Computed values

Within rev-vdW-DF2, the (010) facet of NbWGe2Si2 (Cm, no. 8) (slab thickness = 9.8 Å) is found to have a WF of 4.70 eV.
The (100) facet of ordered PtGe0.5Si0.5 (Pmn21, no. 31) (slab thickness = 3.6 Å) was studied in PBE (remark: doubtful), where its WF equals 4.90 eV.